Relaxed structures from a DFT study of a Ga vacancy near the interface of Al2O3 on In0.5Ga0.5As(110)

They can include metastable forms and reference structures, such as a clean host or a free molecule. Learned potentials proposed many of the starting structures, and made any amorphous part.

A periodic cell (Al60As54Ga29H4In24O90, charge -3), relaxed in r2SCAN:
261
Lattice="11.849 0 0 0 12.4576 0 0.4713 -0.3127 30.4117" pbc="T T T"
As 1.653 4.152 0.11
As 1.61 8.28 0.166
As 7.356 8.291 0.182
As 1.63 0.028 0.292
As 7.785 4.184 0.451
Ga 3.084 6.236 0.473
Ga 9.037 1.948 0.694
Ga 8.88 6.479 0.695
Ga 8.925 10.058 0.75
Ga 2.724 10.338 0.816
As 7.699 12.314 0.793
Ga 2.767 2.137 0.875
H 8.502 12.332 2.079
In 0.223 4.161 2.355
In 0.253 8.257 2.443
In 6.039 8.246 2.485
In 0.152 12.403 2.501
As 4.439 2.147 2.632
As 10.474 2.074 2.622
In 6.091 4.205 2.556
As 4.402 6.204 2.57
As 10.422 6.228 2.57
As 4.376 10.294 2.606
As 10.427 10.281 2.651
In 5.834 12.426 2.75
As 1.7 -0.027 4.629
As 1.665 4.147 4.583
As 7.638 4.12 4.649
As 1.703 8.251 4.627
As 7.606 8.271 4.597
As 7.589 -0.008 4.694
Ga 3.048 2.085 4.73
Ga 9.062 2.056 4.723
Ga 3.086 6.181 4.667
Ga 9.001 6.198 4.676
Ga 3.032 10.341 4.71
Ga 8.962 10.359 4.698
In 11.861 0.086 6.676
In 11.85 4.007 6.653
As 4.422 6.167 6.722
As 10.333 6.173 6.741
In 6 8.262 6.714
In 11.885 8.27 6.68
As 4.433 10.37 6.722
As 10.335 10.377 6.731
As 4.452 2.058 6.761
In 6.102 4.138 6.849
In 6.086 -0.028 6.898
As 10.171 2.039 6.875
As 1.638 -0.019 8.769
As 7.798 0.175 8.828
Ga 3.024 2.055 8.812
As 7.801 3.923 8.801
As 1.619 4.108 8.765
Ga 8.857 6.12 8.797
Ga 2.997 6.176 8.758
As 1.654 8.274 8.753
As 7.633 8.277 8.764
Ga 3.009 10.366 8.759
Ga 8.861 10.439 8.774
As 10.163 2.04 10.707
In 6.086 4.121 10.746
In 6.077 -0.029 10.767
As 4.417 6.163 10.791
In 5.995 8.251 10.806
In 11.892 8.274 10.837
As 4.44 10.359 10.781
As 10.32 10.368 10.808
In 11.856 0.077 10.86
As 4.444 2.042 10.873
In 11.86 3.99 10.882
As 10.339 6.161 10.851
Ga 3.067 6.182 12.829
Ga 3.124 10.339 12.836
Ga 8.877 10.385 12.805
As 1.732 -0.071 12.887
Ga 9.035 2.04 12.86
As 1.738 4.098 12.914
Ga 8.956 6.165 12.899
As 7.583 8.242 12.923
As 1.718 8.273 12.881
As 7.558 0.02 12.974
Ga 3.101 2.014 12.956
As 7.578 4.101 12.966
In 11.839 -0.093 14.823
As 10.243 10.305 14.834
As 10.436 2.066 14.945
In 11.927 8.337 14.923
As 4.543 10.407 14.876
In 5.967 4.09 15.047
In 12.04 4.105 15.007
As 4.344 6.173 14.957
As 10.417 6.176 14.962
In 5.975 8.226 15.001
As 4.432 1.991 15.137
In 6.244 -0.001 15.268
Ga 2.603 6.469 16.673
Ga 3.001 10.318 16.743
As 1.561 -0.095 16.945
Ga 8.933 10.288 16.906
Ga 2.791 2.009 16.993
As 7.876 3.873 16.959
Ga 9.003 6.048 16.951
Ga 9.51 1.85 17.197
As 7.562 8.077 17.153
As 1.36 8.484 17.155
As 1.493 4.253 17.333
As 7.812 0.004 17.443
H 3.95 10.433 18.017
H 7.198 3.974 18.317
O 3.591 6.627 18.318
O 10.344 9.957 18.286
O 10.761 2.751 18.444
O 3.417 1.417 18.913
O 9.977 5.503 18.859
Al 11.31 4.359 19.024
O 10.45 0.418 19.131
O 4.977 4.04 19.134
Al 11.012 11.303 19.197
Al 2.117 0.125 19.286
Al 3.769 5.252 19.375
Al 3.877 7.822 19.57
Al 7.058 8.411 19.598
O 5.176 9.001 19.582
Al 9.755 9.073 19.72
O 8.06 9.842 19.684
O 0.811 11.145 19.754
O 8.783 7.632 19.892
Al 11.163 1.775 19.956
Al 4.032 2.654 19.995
O 6.284 11.536 20.072
O 1.114 1.336 20.282
O 2.79 4.045 20.251
Al 9.021 5.994 20.25
Al 4.869 10.589 20.323
O 3.219 11.272 20.281
O 5.951 2.277 20.416
Al 6.25 3.996 20.373
O 2.333 8.355 20.372
O 7.359 5.365 20.543
O 0.772 5.71 20.457
O 4.523 6.461 20.514
Al 1.916 10.091 20.554
O 10.977 3.582 20.722
O 11.309 8.511 20.678
Al 6.334 0.65 20.75
O 10.079 10.694 20.773
Al 8.131 11.174 20.752
Al 0.825 7.386 20.92
O 8.06 0.497 21.125
O 6.702 7.918 21.384
Al 1.677 4.591 21.505
Al 5.942 6.292 21.596
O 10.691 1.192 21.723
O 3.563 2.116 21.691
Al 1.869 1.76 21.805
O 5.458 4.469 21.916
O 9.852 5.899 21.879
Al 11.197 9.921 21.972
O 5.27 0.391 22.082
O 4.992 10.161 22.105
Al 9.027 1.384 22.241
Al 10.253 4.167 22.238
O 1.208 9.938 22.169
O 7.775 10.454 22.387
O 1.155 3.174 22.543
Al 6.47 9.227 22.537
O 8.77 3.121 22.61
O 2.638 5.408 22.742
O 0.593 7.076 22.741
O 1.435 0.473 22.977
Al 4.843 1.948 23.002
Al 10.65 7.125 23.007
Al 11.487 0.399 23.077
O 5.21 6.567 23.172
O 10.431 8.854 23.182
Al 4.777 11.583 23.238
Al 4.339 5 23.34
O 11.051 11.216 23.298
O 8.956 0.411 23.723
O 11.15 4.354 23.742
Al 1.987 9.64 23.729
O 2.915 8.158 23.836
O 6.475 1.945 23.894
Al 1.981 6.598 23.931
Al 7.976 11.353 23.936
Al 7.621 3.28 24.109
O 4.298 3.393 24.061
O 3.228 10.872 24.149
O 4.112 0.707 24.164
O 6.155 8.712 24.177
O 6.282 11.663 24.188
Al 0.492 2.967 24.331
O 11.205 1.526 24.399
Al 4.548 7.623 24.41
Al 2.366 0.537 24.505
O 6.957 4.741 24.645
O 10.15 6.689 24.633
Al 10.732 10.01 24.594
O 3.618 6.006 24.922
O 0.712 9.651 24.914
O 2.089 2.213 24.969
O 8.873 10.242 24.95
Al 9.516 1.252 25.245
Al 6.024 0.635 25.284
Al 11.258 5.31 25.284
O 8.842 2.899 25.351
O 0.926 6.379 25.406
Al 3.711 2.773 25.597
O 12.125 3.821 25.888
Al 6.574 8.498 25.898
O 7.743 0.453 25.972
Al 3.349 11.021 25.995
O 2.066 -0.223 26.058
O 7.547 7.001 26.067
O 4.843 8.159 26.13
Al 9.299 7.016 26.166
O 5.047 1.793 26.337
Al 6.877 5.298 26.278
O 4.967 11.458 26.299
O 10.788 10.312 26.356
Al 3.796 5.591 26.655
O 3.008 3.97 26.757
O 10.211 5.624 26.771
O 2.544 9.691 26.824
Al 0.669 9.936 26.771
Al 9.005 10.088 26.783
O 10.099 1.404 26.892
O 7.158 9.809 26.918
O 5.395 5.418 27.062
Al 9.01 3.042 27.16
Al 1.196 6.813 27.156
Al 1.343 3.655 27.319
O 9.472 8.362 27.282
O 2.917 6.949 27.433
O 7.76 4.307 27.474
Al 3.757 8.551 27.53
O 12.157 8.27 27.575
Al 7.957 0.338 27.742
Al 5.787 10.731 27.693
O 0.964 1.943 27.83
Al 1.78 0.283 27.89
O 0.749 5.276 27.96
O 0.516 11.415 27.962
O 9.098 11.451 27.972
Al 4.995 1.21 28.089
O 3.441 0.521 28.209
O 6.312 -0.126 28.296
Al 11.106 1.83 28.262
O 8.053 1.993 28.274
O 10.431 3.489 28.318
Al 10.865 5.199 28.375
O 4.766 9.579 28.47
Al 10.679 8.246 28.638
Al 10.744 11.462 28.805
Al 6.974 3.333 28.867
O 5.446 2.587 29.007
O 10.519 6.604 29.349
O 10.723 0.671 29.493
O 10.594 9.801 29.493
H 4.612 5.943 29.718

A periodic cell (Al60As54Ga29H4In24O90, charge -2, net moment 1 μB), relaxed in r2SCAN:
261
Lattice="11.849 0 0 0 12.4576 0 0.4713 -0.3127 30.4117" pbc="T T T"
As 1.656 4.147 0.122
As 1.615 8.267 0.175
As 7.355 8.284 0.189
As 1.632 0.015 0.298
As 7.793 4.17 0.444
Ga 3.087 6.225 0.478
Ga 9.049 1.93 0.677
Ga 8.881 6.471 0.691
Ga 8.93 10.049 0.749
Ga 2.725 10.329 0.82
As 7.708 12.301 0.802
Ga 2.767 2.125 0.874
H 8.513 12.324 2.086
In 0.228 4.151 2.357
In 0.263 8.243 2.446
In 6.097 4.194 2.535
In 6.04 8.242 2.486
In 0.163 12.389 2.501
As 4.446 2.136 2.633
As 10.483 2.06 2.617
As 4.412 6.194 2.575
As 10.428 6.219 2.571
As 4.378 10.29 2.616
As 10.437 10.269 2.653
In 5.842 12.417 2.745
As 1.691 -0.03 4.647
As 1.675 4.134 4.587
As 7.662 4.112 4.624
As 1.724 8.236 4.63
As 7.617 8.268 4.595
As 7.6 -0.017 4.692
Ga 9.076 2.042 4.708
Ga 3.055 2.069 4.721
Ga 3.107 6.16 4.669
Ga 9.012 6.2 4.669
Ga 3.037 10.335 4.714
Ga 8.975 10.353 4.688
In 11.857 0.09 6.695
In 11.867 4.002 6.652
As 4.449 6.152 6.734
As 10.365 6.181 6.729
In 6.019 8.251 6.704
In 11.918 8.279 6.677
As 4.441 10.355 6.725
As 10.347 10.377 6.729
As 4.457 2.028 6.763
In 6.108 4.087 6.774
In 6.104 -0.052 6.888
As 10.153 2.061 6.885
As 1.648 -0.014 8.771
As 7.8 0.142 8.833
Ga 3.039 2.055 8.818
As 7.745 4.044 8.815
As 1.629 4.101 8.768
Ga 3.017 6.156 8.761
Ga 8.963 6.165 8.803
As 1.677 8.266 8.754
As 7.635 8.268 8.767
Ga 3.025 10.355 8.759
Ga 8.892 10.417 8.773
As 10.145 2.076 10.712
In 6.092 -0.048 10.783
In 11.847 0.087 10.841
In 6.081 4.081 10.832
As 4.439 6.157 10.79
In 6.014 8.246 10.821
In 11.927 8.291 10.844
As 4.446 10.349 10.781
As 10.329 10.374 10.812
As 4.446 2.017 10.884
In 11.88 3.998 10.891
As 10.372 6.18 10.874
Ga 3.086 6.167 12.841
Ga 3.123 10.342 12.834
Ga 8.889 10.388 12.816
As 1.714 -0.065 12.877
Ga 9.041 2.041 12.886
As 1.744 4.093 12.922
Ga 8.966 6.177 12.917
As 7.592 8.249 12.932
As 1.738 8.267 12.884
As 7.567 0.021 12.983
Ga 3.101 2.005 12.975
As 7.595 4.106 13.001
In 11.842 -0.099 14.836
As 10.249 10.299 14.838
In 11.933 8.332 14.923
As 4.543 10.411 14.864
As 10.442 2.06 14.961
In 12.042 4.103 15.019
As 4.353 6.173 14.964
As 10.42 6.175 14.972
In 5.977 8.23 15.009
As 4.435 1.992 15.142
In 5.974 4.09 15.082
In 6.243 -0.001 15.275
Ga 2.601 6.468 16.677
Ga 3.006 10.32 16.736
As 1.574 -0.091 16.936
Ga 8.926 10.283 16.907
Ga 2.792 2.018 17.001
As 7.888 3.862 16.971
Ga 9.006 6.043 16.97
As 1.363 8.49 17.149
Ga 9.537 1.828 17.233
As 7.559 8.076 17.154
As 1.494 4.259 17.329
As 7.807 -0.002 17.441
H 3.962 10.437 17.999
H 7.185 3.979 18.313
O 3.586 6.63 18.319
O 10.332 9.966 18.284
O 10.778 2.779 18.451
O 3.404 1.424 18.908
O 9.973 5.519 18.86
O 10.452 0.441 19.094
O 4.969 4.043 19.134
Al 11.32 4.39 19.055
Al 10.993 11.316 19.198
Al 2.105 0.127 19.286
Al 3.766 5.258 19.38
Al 3.863 7.825 19.573
Al 7.043 8.418 19.6
O 5.162 9.005 19.578
Al 9.741 9.08 19.718
O 8.047 9.849 19.681
O 0.795 11.154 19.745
O 8.767 7.638 19.886
Al 11.159 1.79 19.958
Al 4.02 2.66 19.995
O 6.269 11.541 20.07
O 2.776 4.054 20.246
O 1.106 1.341 20.28
Al 9.005 6.002 20.251
Al 4.855 10.592 20.322
O 3.203 11.269 20.268
O 5.938 2.279 20.414
Al 6.24 3.997 20.379
O 0.738 5.7 20.438
O 2.31 8.352 20.363
O 7.346 5.368 20.541
O 4.511 6.468 20.518
Al 1.895 10.092 20.546
O 10.959 3.588 20.734
O 11.292 8.518 20.671
Al 6.319 0.654 20.753
O 10.067 10.709 20.767
Al 8.11 11.178 20.754
Al 0.801 7.383 20.91
O 8.046 0.502 21.119
O 6.689 7.923 21.383
Al 1.661 4.593 21.502
Al 5.931 6.297 21.598
O 10.675 1.186 21.711
O 3.551 2.122 21.688
Al 1.858 1.764 21.805
O 5.445 4.473 21.916
O 9.832 5.907 21.879
Al 11.181 9.927 21.97
O 5.251 0.393 22.081
O 4.976 10.164 22.103
Al 9.014 1.386 22.238
Al 10.228 4.174 22.243
O 1.192 9.943 22.163
O 7.761 10.458 22.387
O 1.142 3.178 22.54
Al 6.455 9.231 22.538
O 8.752 3.122 22.61
O 2.623 5.414 22.733
O 0.574 7.071 22.729
O 1.421 0.476 22.974
Al 4.828 1.951 23.003
Al 10.632 7.13 23.006
Al 11.473 0.401 23.071
O 5.197 6.571 23.173
O 10.418 8.858 23.179
Al 4.761 11.584 23.237
Al 4.324 5.004 23.339
O 11.036 11.22 23.297
O 8.941 0.413 23.719
O 11.134 4.361 23.739
Al 1.97 9.644 23.723
O 2.897 8.161 23.831
O 6.457 1.945 23.895
Al 1.965 6.601 23.925
Al 7.96 11.357 23.939
Al 7.603 3.281 24.11
O 4.281 3.397 24.058
O 3.214 10.872 24.145
O 4.096 0.71 24.165
O 6.139 8.716 24.176
O 6.264 11.664 24.188
Al 0.474 2.972 24.324
O 11.188 1.532 24.39
Al 4.532 7.628 24.407
Al 2.351 0.543 24.502
O 6.941 4.742 24.647
O 10.133 6.696 24.632
Al 10.717 10.014 24.594
O 3.601 6.009 24.918
O 0.697 9.655 24.912
O 2.071 2.218 24.97
O 8.86 10.245 24.952
Al 9.503 1.253 25.241
Al 6.006 0.636 25.284
Al 11.241 5.316 25.28
O 8.826 2.899 25.351
O 0.91 6.382 25.402
Al 3.697 2.775 25.595
O 12.104 3.824 25.882
Al 6.558 8.501 25.897
O 7.727 0.451 25.97
Al 3.334 11.019 25.988
O 2.053 -0.221 26.054
O 7.531 7.003 26.068
O 4.826 8.163 26.127
Al 9.282 7.02 26.166
O 5.031 1.795 26.34
Al 6.861 5.3 26.28
O 4.949 11.462 26.302
O 10.774 10.313 26.36
Al 3.782 5.595 26.651
O 2.994 3.974 26.754
O 10.198 5.63 26.771
O 2.528 9.694 26.824
Al 0.655 9.937 26.77
Al 8.989 10.089 26.784
O 10.087 1.402 26.889
O 7.142 9.811 26.919
O 5.38 5.422 27.064
Al 8.994 3.042 27.158
Al 1.183 6.813 27.152
Al 1.327 3.657 27.301
O 9.457 8.363 27.287
O 2.903 6.951 27.434
O 7.744 4.306 27.477
Al 3.743 8.553 27.526
O 12.146 8.271 27.579
Al 7.938 0.336 27.739
Al 5.77 10.731 27.694
O 0.951 1.95 27.828
Al 1.766 0.292 27.866
O 0.738 5.273 27.959
O 0.502 11.426 27.962
O 9.084 11.453 27.977
Al 4.978 1.211 28.091
O 3.419 0.531 28.22
O 6.295 -0.126 28.3
Al 11.092 1.835 28.255
O 8.041 1.99 28.274
O 10.415 3.491 28.316
Al 10.853 5.199 28.37
O 4.749 9.578 28.473
Al 10.667 8.246 28.636
Al 10.73 11.465 28.802
Al 6.961 3.329 28.865
O 5.434 2.583 29.017
O 10.51 6.603 29.354
O 10.709 0.681 29.498
O 10.586 9.803 29.495
H 4.623 5.93 29.732

A periodic cell (Al60As54Ga29H4In24O90, charge -1), relaxed in r2SCAN:
261
Lattice="11.849 0 0 0 12.4576 0 0.4713 -0.3127 30.4117" pbc="T T T"
As 1.627 4.146 0.119
As 1.591 8.269 0.174
As 7.343 8.296 0.176
As 1.606 0.012 0.306
As 7.791 4.191 0.453
Ga 3.059 6.223 0.476
Ga 9.039 1.948 0.679
Ga 8.874 6.493 0.692
Ga 8.911 10.069 0.742
Ga 2.697 10.326 0.838
As 7.69 12.318 0.797
Ga 2.73 2.122 0.884
H 8.488 12.338 2.086
In 0.193 4.144 2.354
In 0.242 8.243 2.447
In 6.075 4.184 2.531
In 6.016 8.228 2.466
In 0.13 12.381 2.508
As 4.418 2.129 2.631
As 10.454 2.053 2.635
As 4.387 6.18 2.57
As 10.407 6.219 2.576
As 4.356 10.272 2.628
As 10.406 10.26 2.657
In 5.809 12.407 2.731
As 1.651 4.112 4.58
As 7.613 4.081 4.637
As 1.704 8.217 4.63
As 7.568 8.236 4.594
As 1.685 12.397 4.641
As 7.559 -0.043 4.688
Ga 3.031 2.049 4.72
Ga 9.032 2.019 4.717
Ga 3.079 6.14 4.664
Ga 8.965 6.166 4.654
Ga 3.024 10.314 4.732
Ga 8.924 10.321 4.677
In 11.809 0.04 6.642
In 11.801 3.953 6.601
In 11.848 8.222 6.634
As 4.409 6.096 6.734
As 10.304 6.123 6.717
In 5.962 8.214 6.702
As 10.304 10.327 6.71
As 4.421 2.006 6.773
In 6.104 4.064 6.837
As 4.416 10.339 6.768
In 6.088 -0.055 6.894
As 10.134 1.993 6.88
As 1.565 4.026 8.738
Ga 8.824 6.046 8.74
Ga 2.946 6.117 8.733
As 1.598 8.204 8.719
As 7.618 8.21 8.745
Ga 8.832 10.376 8.726
As 1.585 -0.078 8.76
Ga 2.983 1.986 8.805
As 7.801 3.835 8.813
Ga 2.958 10.282 8.777
As 7.793 0.12 8.861
In 5.98 4.057 10.644
In 5.96 12.301 10.67
As 4.373 6.112 10.754
As 10.267 6.093 10.84
In 5.986 8.166 10.771
In 11.872 8.183 10.81
As 4.382 10.226 10.817
As 10.261 10.266 10.797
As 4.398 1.953 10.851
In 11.953 4.09 10.927
In 11.967 12.254 10.931
As 10.623 1.94 11.776
Ga 3.123 6.119 12.836
Ga 8.837 10.275 12.798
Ga 3.103 1.93 12.947
Ga 8.467 1.93 12.883
As 1.807 4.057 12.947
As 7.35 4.089 12.939
Ga 8.886 6.047 12.882
As 7.533 8.142 12.921
As 1.712 8.16 12.854
Ga 3.16 10.187 12.938
As 1.822 12.239 12.953
As 7.325 12.247 12.954
As 10.52 1.955 14.351
In 11.804 8.136 14.769
As 10.235 10.198 14.786
In 11.864 12.222 14.824
As 10.298 6.014 14.922
In 12.017 4.04 14.97
As 4.335 6.105 14.992
In 6.016 8.109 15.064
As 4.458 10.204 15.094
As 4.395 1.913 15.156
In 5.931 4.011 15.153
In 6.102 -0.126 15.289
Ga 2.529 6.34 16.648
Ga 2.685 9.928 16.781
Ga 9 10.147 16.881
Ga 2.771 1.941 17.01
As 7.966 3.73 16.958
Ga 9.026 5.95 17.024
As 1.559 12.233 16.996
As 1.012 8.169 17.083
As 7.605 7.997 17.193
As 7.89 -0.115 17.312
As 1.446 4.146 17.291
Ga 9.6 1.647 17.58
H 3.431 9.488 18.23
H 7.28 3.764 18.318
O 3.528 6.661 18.252
O 10.392 10.012 18.282
O 10.828 2.808 18.498
O 3.416 1.467 18.904
O 9.984 5.527 18.865
O 10.466 0.511 19.096
O 4.999 4.121 19.104
Al 11.377 4.458 19.11
Al 11.047 11.367 19.193
Al 2.144 0.157 19.326
Al 3.835 5.378 19.389
Al 3.872 8.011 19.36
Al 7.093 8.482 19.622
O 5.284 9.111 19.562
Al 9.794 9.137 19.729
O 8.103 9.916 19.67
O 0.829 11.212 19.806
O 8.824 7.699 19.89
Al 11.217 1.853 20.035
Al 4.038 2.742 19.968
O 6.323 11.639 20.041
O 2.813 4.154 20.211
O 3.271 11.286 20.207
O 1.144 1.387 20.3
Al 9.027 6.058 20.258
O 2.313 8.381 20.316
O 5.961 2.348 20.404
Al 6.262 4.072 20.359
O 0.713 5.714 20.399
O 4.579 6.651 20.398
Al 4.94 10.654 20.363
O 7.371 5.431 20.506
Al 1.951 10.115 20.548
O 11.335 8.581 20.662
Al 6.353 0.73 20.776
O 10.98 3.622 20.761
O 10.118 10.78 20.758
Al 8.156 11.239 20.758
Al 0.825 7.416 20.872
O 8.089 0.575 21.111
O 6.759 7.99 21.397
Al 1.693 4.65 21.489
Al 5.921 6.402 21.552
O 10.706 1.217 21.719
O 3.583 2.194 21.665
Al 1.9 1.82 21.828
O 5.426 4.585 21.855
O 9.858 5.955 21.878
Al 11.238 9.984 21.968
O 5.262 0.437 22.072
O 5.027 10.221 22.117
O 1.25 9.991 22.167
Al 9.045 1.441 22.257
Al 10.246 4.231 22.265
O 7.799 10.528 22.386
O 1.175 3.24 22.532
O 8.779 3.174 22.619
Al 6.508 9.285 22.558
O 2.655 5.482 22.704
O 0.602 7.098 22.694
O 1.456 0.528 22.98
Al 4.848 2.001 23.002
Al 10.666 7.18 23.006
Al 11.508 0.447 23.091
O 5.2 6.655 23.135
O 10.46 8.91 23.164
Al 4.355 5.074 23.325
O 11.077 11.266 23.297
Al 4.787 11.636 23.255
O 8.979 0.463 23.727
O 11.166 4.414 23.746
Al 2.005 9.698 23.738
O 2.922 8.213 23.834
O 6.483 1.993 23.879
Al 1.992 6.654 23.913
O 4.311 3.456 24.035
Al 7.993 11.413 23.954
Al 7.622 3.33 24.121
O 4.118 0.763 24.155
O 6.177 8.767 24.186
O 3.25 10.922 24.157
O 6.296 11.721 24.184
Al 0.504 3.03 24.335
O 11.218 1.59 24.392
Al 4.559 7.686 24.403
Al 2.379 0.599 24.515
O 6.943 4.79 24.641
O 10.165 6.75 24.631
Al 10.745 10.056 24.592
O 3.636 6.055 24.902
O 0.723 9.701 24.914
O 8.887 10.285 24.946
O 2.105 2.279 24.957
Al 6.028 0.678 25.298
Al 9.529 1.308 25.253
Al 11.274 5.369 25.289
O 8.849 2.952 25.355
O 0.942 6.436 25.392
Al 3.728 2.845 25.586
O 12.137 3.877 25.891
Al 6.586 8.546 25.907
O 7.756 0.498 25.966
Al 3.362 11.079 26.006
O 2.078 -0.165 26.06
O 7.559 7.05 26.065
O 4.85 8.214 26.123
Al 9.311 7.071 26.168
O 5.047 1.848 26.332
Al 6.884 5.351 26.278
O 4.983 11.527 26.296
O 10.798 10.363 26.353
Al 3.806 5.652 26.645
O 3.018 4.031 26.749
O 10.226 5.68 26.771
O 2.551 9.75 26.827
Al 0.675 9.988 26.774
Al 9.018 10.138 26.786
O 10.114 1.459 26.896
O 7.169 9.864 26.919
O 5.403 5.479 27.061
Al 1.207 6.868 27.149
Al 9.02 3.099 27.166
Al 1.356 3.709 27.32
O 9.482 8.413 27.288
O 2.927 7.007 27.423
O 7.767 4.36 27.475
Al 3.767 8.606 27.521
O 12.167 8.322 27.577
Al 7.965 0.387 27.742
Al 5.799 10.786 27.694
O 0.972 1.994 27.83
Al 1.784 0.337 27.882
O 0.764 5.331 27.96
O 0.516 11.475 27.964
O 9.109 11.503 27.975
Al 4.993 1.262 28.09
O 3.442 0.563 28.228
O 6.319 -0.07 28.296
Al 11.114 1.887 28.269
O 8.06 2.044 28.268
O 10.439 3.545 28.323
Al 10.88 5.252 28.375
O 4.774 9.633 28.462
Al 10.69 8.292 28.643
Al 10.748 11.511 28.816
Al 6.975 3.38 28.86
O 5.446 2.641 29.001
O 10.523 6.649 29.358
O 10.715 0.731 29.508
O 10.593 9.846 29.502
H 4.59 5.928 29.726
